[r2SCAN+D4] Sb₂SeTe₂ (R3m, no. 160), nanosheet, 2 layers (remark: doubtful): ionization energy = 5.38 eV
[PBE+D3(BJ)] PTeAsSe2 (Cm), sheet, 2 layers (remark: doubtful): ionization energy = 4.57 eV
[r²SCAN] lanthanum lutetium oxide (P2₁/m, no. 11), (100) facet, 11.9 Å film: ionization energy = 5.44 eV
[r2SCAN+D4] indium monoselenide (R3m, no. 160), nanosheet, 3 layers: ionization energy = 5.75 eV
[WC] ordered InP₀.₄As₀.₂Sb₀.₄ (R3m, no. 160), (112̄0) facet, 8.7 Å film: ionization energy = 4.80 eV
[HSE06@PBE] ordered Ga₀.₅Al₀.₅P₀.₅As₀.₅ (P3m1, no. 156), (112̄0) facet, 3.9 Å film: ionization energy = 6.13 eV
[LDA] germanium nitride, (0001) thin film, about 8 Å thick, with P for the outermost N: ionization energy = 5.99 eV
[MS2] beta-gallium selenide, nanosheet, 2 layers: ionization energy = 5.72 eV; vs expt.: GaSe (phase not stated): ionisation energy 5.4 eV
[r²SCAN] MnP₂SnSe₆, nanosheet: ionization energy = 5.11 eV
[PBEsol] cesium magnesium chloride (P6₃/mmc, no. 194), (101̄0) facet, 6.2 Å film: ionization energy = 6.22 eV
[LDA] ordered Sn₀.₅Ge₀.₅ (Pmna, no. 53), (100) facet, 8.6 Å film, hydrogen-capped: ionization energy = 4.58 eV
[PBEsol+D3] Ga5P2As3 (Cm), (010) surface, 7.9 Å film: ionization energy = 5.14 eV
[PBEsol] ordered Cd₀.₅Zn₀.₅S (P3m1, no. 156), (112̄0) facet, 7.9 Å film: ionization energy = 6.13 eV
[PBE] Ga₂AlAs₃ (P3m1, no. 156), (112̄0) facet, 6.1 Å film: ionization energy = 5.14 eV
[RPBE] In₃P₂As (P3m1, no. 156), (112̄0) facet, 8.4 Å film: ionization energy = 5.04 eV
[RPBE] SnPtS₄, nanosheet: ionization energy = 6.01 eV
[PBE] InGaNAs (R3m, no. 160), (112̄0) facet, 7.6 Å film: ionization energy = 5.03 eV
[HSE06+D3(BJ)] ordered Sc₀.₈In₀.₂N (C2/m, no. 12), (100) facet, 18.4 Å film: ionization energy = 3.63 eV
[r2SCAN+D4] KAgTe (P4/nmm, no. 129), (100) facet, 9.4 Å film: ionization energy = 3.65 eV
[BLYP] silver perrhenate (I4₁/a, no. 88), (001) facet, 11.3 Å film: ionization energy = 6.96 eV
[r²SCAN] ordered Ga₀.₅Al₀.₅N, (112̄0) thin film, about 8 Å thick, with In for the outermost Ga: ionization energy = 5.32 eV
[PW91] ordered AlP₀.₅As₀.₅ (R3m, no. 160), (112̄0) facet, 17.8 Å film: ionization energy = 5.37 eV
[PBE] aluminum phosphate (I4̄, no. 82), (100) facet, 10.1 Å film: ionization energy = 8.35 eV
[HSE06@PBE] ordered CsK₀.₅Rb₀.₅S₃ (Cm, no. 8), (010) facet, 7.6 Å film: ionization energy = 5.03 eV
[PBE0@PBE] ordered In₀.₅Ga₀.₅S₀.₅Se₀.₅, nanosheet (remark: doubtful): ionization energy = 6.67 eV
[HSE06@PBE] ordered In₀.₅Al₀.₅P (Cm, no. 8), (010) facet, 6.0 Å film: ionization energy = 6.03 eV
[SCAN] rock-salt sodium bromide (Fm3̄m, no. 225), (110) facet, 10.6 Å film: ionization energy = 6.25 eV
[PBE] ordered InP₀.₅Sb₀.₅ (R3m, no. 160), (112̄0) facet, 8.8 Å film: ionization energy = 4.83 eV
[r2SCAN+D3(BJ)] ordered SnS₀.₅Se₁.₅ (Pc, no. 7), nanosheet, 1 layer (remark: doubtful): ionization energy = 6.40 eV
[PBEsol] ordered In₀.₅Ga₀.₅P₀.₅Sb₀.₅ (P3m1, no. 156), (112̄0) facet, 6.3 Å film: ionization energy = 4.91 eV
[PBE] HfSn₂S₅Se, nanosheet (remark: doubtful): ionization energy = 6.31 eV
[LDA] 2H-tin disulfide (P3̄m1, no. 164), nanosheet, 4 layers: ionization energy = 6.78 eV; vs expt.: SnS2 (P-3m1): ionisation energy 6.44 eV (single crystal, 300 K, slight surface contamination, possible band bending, XPS)